Computed values

Task: estimate the r2SCAN meta-GGA result for an O atom (bonded to 2 Ga and 1 Zn; 2.72 Å from the defect) at an O vacancy holding one H (charge +1; as H on metal; the missing O was bonded to 2 Ga and 1 Zn; nearest metals Ga at 1.7 Å, Ga at 1.8 Å, Zn at 3.4 Å, Ga at 3.9 Å and In at 3.9 Å) in a-InGaZnO<sub>4</sub> (low density, 5.24 g/cc) (remark: such values missed their lab check; a learned potential made the glass).
Answer: ¹⁷O quadrupolar coupling constant C_Q 4.57 MHz and asymmetry η<sub>Q</sub> of the quadrupole coupling tensor 0.83